DFT results

Task: estimate the scalar-relativistic ωB97M-V result for a free pair of neutral manganese and bismuth atoms (ΔE = E_pair − ΣE_atom, lowest electronic state identified) (remark: not checked against measurements).
Answer: interatomic potential at 0.35 Å 7509.8 eV, interatomic potential at 0.4 Å 5135.5 eV, interatomic potential at 0.45 Å 3639.8 eV, interatomic potential at 0.5 Å 2644.1 eV, interatomic potential at 0.6 Å 1435.2 eV and interatomic potential at 0.7 Å 811.8 eV

Task: estimate the r²SCAN+rVV10 on rescaled PBEsol geometries result for the (3 3 -1) facet of RuAl intermetallic [Pm-3m] (off-axis (110), non-reconstructed, step termination of second-lowest PBEsol energy at midpoint μ, min. coordination 7 at Ru, Al deficiency of 0.5 atoms/period after accounting for bulk and terraces) (remark: not checked against measurements; run without spin, though a magnetic state lies lower).
Answer: work function 4.84 eV

Task: estimate the RPBE ΔSCF on r²SCAN+rVV10 geometries result for a Mo atom (in ClMo; bonded to Cl, and to 4 Mo of the surface) of reacted MoCl5 (split into ClMo (on Mo) and 4 × Cl (on Mo)) on clean Mo(110) (surface concentration Γ = 0.89 nm⁻²) (remark: not checked against measurements; other products may be lower; less sure for a transition metal in a compound).
Answer: Mo 3d5/2 chemical shift ΔEB referenced to Mo with 6 C neighbours in hexacarbonylmolybdenum vapour after adding the work function of the surface without the adsorbate -2.92 eV

Q: What does B2GP-PLYP-D3(BJ)//ωB97X-D3(BJ) give for Cl-atom loss on electron ionization of gaseous CCl3Br (products: CCl2Br⁺ + Cl + 2 e⁻) (remark: this method's mean absolute error is over its lab check's limit)?
A: The thermodynamic threshold energy at 0 K is 10.72 eV.